Computed values

Formula & Symmetry & System & Functional & Calculated electronic band gap [eV] \\
\hline
NbHfC2 & #59 & - & r2SCAN & 0.00 \\
ordered Cd0.5Zn0.5S & #156 & +4.5% biaxial strain in the (11-20) plane, other dimensions held & PBEsol+D3 & 0.90 \\